According to r2SCAN with HSE06 band edges, Cd on Al's site in ScAl7N8 (space group Cm) (an ordered alloy, on the 2a site with 4 N neighbours at a mean 1.91 Å) (remark: the host's gap may be too narrow; this method missed its lab check) has a charge-state transition level (-/0) referenced to the VBM of 1.19 eV and a charge-state transition level (-/0) under the CBM of 4.15 eV.
At the DD-RSH-CAM level, the Co_i defect in ceria (ceric oxide) (space group No. 225) (remark: a lower state may be missing; less sure for a partly filled d or f shell; r2SCAN misplaces the host's 4f levels; an unsure finite-size correction; this method missed its lab check) shows a charge-state transition level (4+/5+) referenced to the VBM of 0.61 eV and a charge-state transition level (4+/5+) under the CBM of 4.52 eV.